crystal & case & theory & In 5s contribution to the orbital occupied by the extra electron at the optimized anion geometry [%] & In 5p contribution to the orbital occupied by the extra electron at the optimized anion geometry [%] & C 2p contribution to the orbital occupied by the extra electron at the optimized anion geometry [%] & C 2s contribution to the orbital occupied by the extra electron at the optimized anion geometry [%] & proportion of the added electron's orbital lying outside the occupied shells of the free atoms at the optimized anion geometry [%] & RMS radius of the excess-electron orbital in the relaxed anion [Å] \\
\hline
gaseous InMe(OSiMe3) & name: methyl(trimethylsiloxo)indium & ωB97M-V//ωB97X-D3(BJ) & 33 & 29 & 24 & 4 & 5 & 2.2 \\